1. S8 Se2 Ta2 W3 [Cm], ultrathin sheet, number of layers: 2: BEEF-vdW electron work function 5.75 eV
2. Cu1 Pd2 Sn1 [P4/mmm], V_Cu⁰ defect, supercell size: 32 atoms, reference: pure elements: PET-OMAD-S (machine-learned potential) defect formation energy 0.44 eV
3. L12 TiPt₃ [Pm-3m]: LAK D(E) averaged from about 0.4 eV below to about 0.4 eV above EF 0.651 states/eV per atom
4. NiC₄N₂H₈O₄ [C2/m], ultrathin sheet, 1 layer thick: DFT (PBEsol) maximum local spin moment 1.570 Bohr magnetons